Crystal	Space group	System	measured	Theory	Remark	Result
In2O6SiZn	I4/m	-	-	r²SCAN+D3(BJ)	doubtful	hole conductivity effective mass (directional harmonic mean) 1.365 m_0
HfO2	Pca21	-	-	PBE	-	hole conductivity effective mass (directional harmonic mean) 1.880 m_0
ordered HgTe0.5Se0.25S0.25	Cm	-	-	PBEsol	-	hole conductivity effective mass (directional harmonic mean) 1.193 m_0
elpasolite (AlF6K2Na)	-	-	-	GLLB-SC	doubtful	hole conductivity effective mass (directional harmonic mean) 5.578 m_0
wurtzite CdTe	P6_3mc	-	CdTe (F-43m): shear modulus 14.2 GPa; CdTe (phase not stated): Young's modulus 35.9 GPa (polycrystal, 77 K, hot-pressed Irtran); CdTe (zincblende, F-43m): hole mass 0.63 m_e (300 K)	PBEsol	-	hole conductivity effective mass (directional harmonic mean) 0.148 m_0; GH 12.65 GPa; Young's modulus (Voigt–Reuss–Hill average) 34.62 GPa; c11 60.74 GPa; c12 37.76 GPa
ordered Mg0.25Zn0.75Se	R3m	-	-	LDA	-	hole conductivity effective mass (directional harmonic mean) 0.253 m_0
CdZnS2	Ima2	-	-	r²SCAN+rVV10	-	hole conductivity effective mass (directional harmonic mean) 0.408 m_0
SrCaHf2O6	P4/mmm	at 3 GPa	-	PBEsol	doubtful	hole conductivity effective mass (directional harmonic mean) 1.206 m_0